First-principles data

Q: What does DFT (PBEsol) give for calcium-site cadmium (CdCa) in ordered Ba0.5Ca0.5FeO3 [P4/mmm] (1 in 4)?
A: The average DOS within approximately ±0.4 eV of the Fermi level is 0.255 states/eV per atom, the spin polarization around the Fermi energy is -33.72 %, the M_tot per cell is 27.33 μ_B and the largest on-site spin moment is 2.658 μ_B.

Q: What does r2SCAN+rVV10 give for cobalt-site gold (AuCo) in delafossite PdCoO2 [R-3m] (1 in 7)?
A: The average DOS within approximately ±0.4 eV of the Fermi level is 0.377 states/eV per atom.

Task: estimate the HSE06 hybrid DFT result for BaMg3Ga2 [P-1].
Answer: average DOS within approximately ±0.4 eV of the Fermi level 0.400 states/eV per atom

Task: estimate the rSCAN result for a neutral ruthenium vacancy (VRu) in Ru2CoAl3 [P4/mmm] (24-atom cell).
Answer: average DOS within approximately ±0.4 eV of the Fermi level 0.577 states/eV per atom

Task: estimate the HSE06 hybrid DFT result for MnPd14Au [P4/mmm].
Answer: average DOS within approximately ±0.4 eV of the Fermi level 0.567 states/eV per atom, spin polarization around the Fermi energy -61.86 % and largest on-site spin moment 4.473 μ_B

Task: estimate the DFT-LDA result for HgGeSe [P3m1].
Answer: average DOS within approximately ±0.4 eV of the Fermi level 0.236 states/eV per atom

Q: What does DFT (PBEsol) give for Nb6RuPd [Pm-3]?
A: The average DOS within approximately ±0.4 eV of the Fermi level is 0.858 states/eV per atom.

Q: What does DFT (PBEsol) give for a neutral phosphorus vacancy (VP) (site 1 of 2) in ordered Ta0.5Nb0.5As0.5P0.5 [P1] (24-atom cell)?
A: The average DOS within approximately ±0.4 eV of the Fermi level is 0.399 states/eV per atom.

Q: What does r2SCAN meta-GGA give for Ta5Ru6Ni [Immm]?
A: The average DOS within approximately ±0.4 eV of the Fermi level is 0.620 states/eV per atom.

Task: estimate the HSE06 hybrid DFT result for a neutral manganese-on-zinc antisite defect (MnZn) in MnFe2ZnN [P4/mmm] (30-atom cell).
Answer: average DOS within approximately ±0.4 eV of the Fermi level 0.240 states/eV per atom, spin polarization around the Fermi energy -54.67 %, M_tot per cell 55.57 μ_B and largest on-site spin moment 4.008 μ_B

Task: estimate the r2SCAN+SOC result for Sc2CoAl8 [P4/mmm].
Answer: average DOS within approximately ±0.4 eV of the Fermi level 0.306 states/eV per atom

Q: What does mBEEF give for a neutral cobalt-on-nickel antisite defect (CoNi) in RhCo5Ni2 [Pmmn] (32-atom cell)?
A: The average DOS within approximately ±0.4 eV of the Fermi level is 0.753 states/eV per atom, the spin polarization around the Fermi energy is -63.91 %, the M_tot per cell is 46.89 μ_B and the largest on-site spin moment is 1.988 μ_B.